Calculated properties

ordered Zr0.5Ti0.5O2 [P21] by DFT (PBEsol) → formation energy -3.3 eV/atom; vs observed: Zr0.5Ti0.5O2 (Pbcn): formation enthalpy = -3.4964 eV/atom (298 K)
Na2ZnS2 [Ibam] by PBEsol+D3(BJ) (remark: doubtful: it includes the strain energy of another functional's geometry) → formation energy -1.1 eV/atom
α-SnO, atomically thin sheet, 1L by DFT (PBEsol) (remark: doubtful: it includes the strain energy of another functional's geometry) → formation energy -1.2 eV/atom
ordered Si0.5Ge0.5 [Pmm2] by SevenNet-l3i5 (machine-learned potential) → formation energy 0.0 eV/atom